First-principles data

[DFT-PBEsol] UNiSb in #194: elastic constant C33 = 169.7 GPa, elastic constant C44 = 89.18 GPa, largest spin moment on one atom = 1.712 μB, Poisson's ratio (Hill average) = 0.382
[PET-MAD-S 1.6+D3(BJ) (machine-learned potential)] FrKNaSb in #164 (remark: without LO-TO splitting): top optical phonon = 158 cm-1